Simulation summary

| Compound | Space group | System | Theory | Remark | Result | lab value |
|---|---|---|---|---|---|---|
| 2H-CuAlO2 | P6_3/mmc | under biaxial strain of +1.6% in the (10-10) plane, other dimensions fixed | WC | - | theoretical band gap 1.72 eV | - |
| SrPbBr4 | P2/m | - | M06-HF | - | theoretical band gap 9.12 eV | - |
| Ta4Mo3 | P6/mmm | - | PBEsol+DMFT | - | maximum PM-phase persistent d-shell moment 0.023 Bohr magnetons; largest unscreened (instantaneous) d-shell local moment 1.744 Bohr magnetons; quasiparticle mass enhancement 1/Z 1.031 | - |
| Cs2SrF4 | I4/mmm | pressure: 4 GPa | rev-vdW-DF2 | - | theoretical band gap 5.91 eV | - |
| KS8 | I-4m2 | - | r²SCAN | - | V/N 29.6 Å^3/atom | - |
| Na2CdSe2 | P3m1 | on the lattice of Na2CdS2 | PBEsol | - | theoretical lowest direct bandgap 0.772 eV | - |
| full-Heusler TaFe2Al | - | - | WC | - | formation energy from the elements -0.49 eV per atom | - |
| Sr2MgZn | P4/mmm | shear strain of +2.25% between the [100] and [001] directions | PBEsol | - | theoretical band gap 0.00 eV | - |
| stannite-type Cu2CdSnSe4 | - | - | HSE06 | - | theoretical lowest direct bandgap 0.633 eV | band gap = 0.9 eV |
| Cs2PdH3Cl | Amm2 | - | HSE06 | without LO-TO splitting | highest phonon wavenumber at q = 0 (without LO–TO splitting) 2014 cm^-1 | - |
| Ca3Sn2GeTe6 | P1 | - | PBEsol | doubtful | m_e* 0.17 m_e | - |
| TaAl2 | Pmmn | - | r²SCAN | - | crystallographic density D_x 7.747 g/cc; avg. NN distance r_NN 2.799 angstrom; a 3.437 angstrom; b 3.483 angstrom; lattice constant c 8.415 angstrom; mean distance d_avg of the 12 nearest atoms from the Ta site 2.922 angstrom | - |
| CaSnSe2 | P4/mmm | - | PBEsol | - | VRH shear modulus G 29.49 GPa; VRH Young's modulus 74.94 GPa; elastic stiffness constant C11 95.90 GPa; elastic stiffness constant C12 50.44 GPa; elastic stiffness constant C13 16.27 GPa; elastic stiffness constant C33 132.6 GPa | - |
| TiPtS2Se2 | P3m1 | under uniaxial strain of -3% in the [1-100] direction, other dimensions fixed | rVV10 | - | lowest optical-branch frequency at the BZ center (negative for an imaginary mode) 32.29 cm^-1 | - |
| KTl2AlF6 | Fm-3m | - | WC | without LO-TO splitting | highest phonon wavenumber at q = 0 (without LO–TO splitting) 575 cm^-1 | - |
| Ag2HgGeTe4 | I-42m | - | HSE12 | - | theoretical band gap 0.52 eV | - |